{"compound": "reaction H₂O + Al(NH₂)₂(NH₃)(NHAl(NH₂)₂(NH₃)) → Al(OH)(NH₂)₂(NH₃) + Al(NH₂)₃(NH₃) in aqueous solution", "system": "purely implicit solvation in pure water, undissociated molecules at 1 M", "method": "ωB97M-V/SMD//B3LYP-D4", "remark": "checked against only a few measurements", "Gibbs energy of reaction at 25 °C [kJ/mol]": -51.1, "electronic energy of reaction [kJ/mol]": -23.9}